DFT results

bare W(110), surface W atom (bonded to 10 W, and to 2 F of the adsorbate; level with the adsorbate-free surface's top heavy atom) beside reacted SF6 (split into FS (on W) and 5 × F (on W)), coverage 0.88 per nm² | RPBE ΔSCF on r2SCAN+rVV10 geometries (remark: its lab check passed, but had no case like this; other products may be lower) | W 4f7/2 core-level binding energy (CLBE, Fermi-level reference, aligned to one measured peak): 31.54 eV | W 4f7/2 BE shift from the substrate signal: 0.14 eV